Computed values

With r2SCAN+rVV10, we obtain for a surface Ta atom (bonded to 10 Ta, and to O of the adsorbate; 0.1 Å above the adsorbate-free surface's top heavy atom; one of 2 alike) beside intact adsorbed iPrOH on bare (110)-oriented tantalum surface (coverage 0.81 per nm²) (remark: at best metastable, as a reacted form is lower) a shortest bond length Ta-Ta of 2.80 Å, a longest bond length Ta-Ta of 3.39 Å and a bond length Ta-O (to the adsorbate) of 2.36 Å.